{"compound": "orthorhombic BeSiO3", "space_group": "Ibam, No. 72", "method": "r2SCAN shifted to the HSE06 gap", "onset of direct absorption at 1 per μm [eV]": 8.87, "theoretical onset above band gap [eV]": 1.32, "onset of direct absorption at 10 per μm [eV]": 9.35, "direct absorption at 589 nm [per μm]": 0.00, "efficiency of an ideal solar cell 0.5 μm thick by direct absorption [%]": 0.0}
{"compound": "monoclinic RbHoSiSe4", "space_group": "P2_1/m, No. 11", "method": "r2SCAN+rVV10 shifted to the HSE06 gap", "remark": "4f levels left out", "onset of direct absorption at 1 per μm [eV]": 3.33, "theoretical onset above band gap [eV]": 0.56, "onset of direct absorption at 10 per μm [eV]": 3.83, "direct absorption at 589 nm [per μm]": 0.00, "efficiency of an ideal solar cell 0.5 μm thick by direct absorption [%]": 2.1}